Calculated properties

formula & case & theory & remark & out-of-plane kinetic energy of the departing fragment at 401.03 fs [eV] & out-of-plane kinetic energy of the departing fragment at 458.03 fs [eV] & out-of-plane kinetic energy of the departing fragment at 542.03 fs [eV] \\
\hline
rearranged form of amorphous HfO2 with F, then modified (O replaced by 2 F: 5.0 per nm²) & recoil ejection of HfF5 from the surface, kick along the outward normal to the group HfF5 as a whole with ligands that it shared with its neighbours, which has 2 Hf-F and 4 F-Hf bonds to the surface and whose Hf lies 1.82 Å below the highest atom, 1.19 nm² cell at 0 K, one trajectory after a recoil of 7.741 eV, the departing fragment being the kicked atoms with any ligands that hung on them, less any that have broken away & r2SCAN molecular dynamics & may be off, as the trajectory didn't conserve energy well; a learned potential made the glass & 0.43 & 0.44 & 0.46 \\